DFT results

a collision-limit estimate on r2SCAN-D4//PBE0-D3(BJ) gives the gas-phase reaction CF → C + F (remark: not checked against measurements) a log10 of an upper bound on the high-pressure rate constant in s⁻¹ (200 °C) of -45.8, a log10 of an upper bound on the high-pressure rate constant in s⁻¹ (300 °C) of -35.1 and a log10 of an upper bound on the high-pressure rate constant in s⁻¹ (400 °C) of -27.5.

r2SCAN ΔSCF on r2SCAN+rVV10 geometries predicts that a C atom (in C3NiO3; bonded to O and Ni, and to Ru of the surface; one of 2 alike) of the adsorbed product of the step Ni(CO)4 → Ni(CO)3* + CO* on bare Ru(0001) surface (coverage 0.99 per nm²) (remark: its lab check passed, but had no case like this; the product may have lower forms) has a core-level C 1s binding energy (from the Fermi level, calibrated to one measured line) of 285.62 eV.

harmonic transition-state theory on r2SCAN+rVV10//rev-vdW-DF2 gives the elementary step CH2C(O)O* + * → CH2* + CO2* on Cu(111) (remark: the same calculation in rev-vdW-DF2 missed its lab check on barriers) a log10 of the forward rate constant in s⁻¹ (200 °C) of 1.6, a log10 of the forward rate constant in s⁻¹ (300 °C) of 3.8, a log10 of the forward rate constant in s⁻¹ (400 °C) of 5.4 and a log10 of the backward rate constant in s⁻¹ (300 °C, per site at unit coverages) of 7.2.

r2SCAN+rVV10 predicts that the 180° domain wall on (100) in polar orthorhombic (Pca21) Hf0.5Zr0.5O2 (with the tetragonal pattern reversed and the polar layers in register, cations ordered in planes that alternate along c) has a mean bond length of Hf (inside a domain) of 2.144 Å, a mean bond length of Zr (inside a domain) of 2.160 Å, a mean bond length of Hf (at the wall) of 2.154 Å, a mean bond length of Zr (at the wall) of 2.172 Å, a mean bond length of Hf (at the moving wall's transition state) of 2.135 Å and a mean bond length of Zr (at the moving wall's transition state) of 2.171 Å.

r2SCAN ΔSCF on r2SCAN+rVV10 geometries predicts that an F atom (in a molecule with no bond to the surface; bonded to C; one of 6 alike) of intact adsorbed hexafluoroacetylacetone (enol) on hydroxyl-covered (0001) face of alpha-Al2O3 bearing 15.3 bridged OH groups per square nanometre (coverage 0.73 per nm²) (remark: not checked against measurements; at best metastable, as a reacted form is lower) has an initial-state part of the F 1s shift (relative to F bonded to C in gaseous Hhfac, 1.34 Å from its heavy neighbour) of -0.30 eV.

ωB97M-V/C-PCM//B3LYP-D4 with no outer waters gives the aqueous equilibrium [Ga(H2O)6]³⁺ + CH4N2S ⇌ [Ga(CH4N2S)(H2O)5]³⁺ + H2O (ligand, in any protonation state: thiourea) (remark: the same calculation in ωB97M-V/SMD missed its lab check) a log10 of the binding constant at 25 °C of 0.8.

r2SCAN-D4/SMD//B3LYP-D4 with no outer waters predicts that the aqueous conversion of [Co(C4H5O6)(H2O)4]⁺ (octahedral, quartet, ligand bound by 1 alcohol OH and 1 carboxyl O, protonated at alcohol O, carboxyl O and coordinated alcohol O) to [Co(C4H5O6)(H2O)3]⁺ (octahedral, quartet, ligand bound by 2 alcohol OH and 1 carboxyl O, protonated at carboxyl O and coordinated alcohol O ×2) (balanced by liquid water; ligand, in any protonation state: L-tartrate) (remark: not checked against measurements) has a standard Gibbs energy change at 25 °C of 12.7 kJ/mol.

GGA-PBEsol gives perovskite SrTiO3 with 1 Sr replaced by La and 1 Ti by Al in a supercell of 4 formula units (lowest arrangement found, (111) film at +2% biaxial strain, space group P1, pseudocubic axes a ≤ b ≤ c, single domain at 0 K and fixed strain) (remark: the same calculation in r2SCAN+rVV10 missed its lab check; functionals disagree on how polar it is; for one orientation of the dopants; the cell is polar, so this may be a frozen ferroelectric's response; omits the quantum motion that keeps real SrTiO3 non-polar) a lowest principal static permittivity of 84.8, a middle principal static permittivity of 98.1 and a highest principal static permittivity of 151.

r2SCAN+rVV10 gives the reaction Si-O + HCl → Si-Cl + H-O of one molecule with one Si-O bond in amorphous phase of SiO2 (at one 1.61 Å bond picked as typical, with the attacked Si bonded to 4 O, and the leaving O to 2 Si at an angle of 158° to the bond, before the molecule comes) (remark: a learned potential made the glass) a Bader charge of the attacked Si of 3.27 e and a Bader charge of the leaving O of -1.64 e.

DFT-LDA predicts that wurtzite AlN containing 8.33 at.% lutetium relative to total cations ((0001) film at +3% biaxial strain, one quasi-random Al44Lu4N48 cell, lowest unconstrained path found for polarization reversal in 48 formula units) (remark: not checked against measurements) has a switching barrier of 65.8 meV per formula unit.

HSE06 hybrid DFT gives near-interface oxygen vacancy in a-Al2O3/a-SiO2 (5.9 Å into the amorphous SiO2 from interface 1, at a site bonded to 2 Si) (remark: one site in one model; not converged with the cell's size; this method missed its lab check) an effective correlation energy U (charge +1) of 0.09 eV, an effective correlation energy U (charge 0) of 3.07 eV and an effective correlation energy U (charge -1) of 0.56 eV.

GGA-PBEsol predicts that interstitial N at the coincidence interface of C54 TiSi2(001) with Ru(0001) (one solute atom per 0.79 nm², matched at 1:3 surface cells, rotated by 29.9°, Ru strained by 2% and 1.4%, with a the shortest axis and c the longest) (remark: the same calculation in r2SCAN missed its lab check; an idealized interface, with no sites tried inside the Ru; the conductor would break within itself first) has a Rice-Wang change in the work of separation per solute atom (negative if embrittling) (solute on the TiSi2 fracture surface) of -1.93 eV.

HSE06 ΔSCF on r2SCAN+rVV10 geometries gives a surface Al atom (bonded to 3 N, and to Cl of the adsorbate; level with the adsorbate-free surface's top heavy atom; one of 2 alike) beside intact adsorbed AlCl3 on bare AlN(10-10) (coverage 1.08 per nm²) (remark: its lab check passed, but had no case like this; its calibration, in a metal, may not carry over; at best metastable, as a reacted form is lower) a core-level Al 2p3/2 binding energy (from the vacuum level of the adsorbate-free surface, calibrated to one measured line) of 77.92 eV.

r2SCAN+rVV10 predicts that the reaction [C5H7O2]* + Hf(NMe2)4 → NMe2* + [C5H7O2]Hf(NMe2)3* (Hf(NMe2)4 = tetrakis(dimethylamido)hafnium) at a full inhibitor layer of acetylacetone (enol) (bound by Hacac → C5H7O2* + ½ H2; 2.7 per nm²) on bare W(110) (1.48 nm² cell) (remark: not checked against measurements; from a constrained structure, not a true saddle) has a transition-state energy (relative to the separated reactants) of 2.34 eV and an activation barrier (from the adsorbed state) of 3.12 eV.

DFT-LDA predicts that an antiparallel HfS2/GaS heterobilayer with AbbA AcB stacking (HfS2 on top) (sites lettered from the bottom, anions in capitals, strained to a common lattice) (remark: not checked against measurements) has an energy relative to AbbA BaC stacking of 44.37 meV per unit cell, an interlayer spacing between the facing atomic planes of 3.518 Å and an electrostatic potential step (vacuum above minus below) of -160.2 mV.

r2SCAN meta-GGA gives a Zn atom (bonded to 4 O at 1.92 to 2.01 Å) in reduced-density amorphous InGaZnO4 (ρ = 4.75 g cm⁻³) (defect-free, quenched sample 1) (remark: such values missed their lab check; a learned potential made the glass) a quadrupole coupling C_Q of ⁶⁷Zn of 18.5 MHz and a field-gradient asymmetry η of 0.74.